Computed values

[DFT (r2SCAN)] InAlO [#14]: formation energy = -1.75 eV/atom
[DFT (r2SCAN)] Be11CN6 [#146]: formation energy = -1.01 eV/atom
[DFT (r2SCAN)] Sr2OTe [#122]: formation energy = -2.35 eV/atom
[DFT (r2SCAN)] FeGaB [#166]: formation energy = -0.10 eV/atom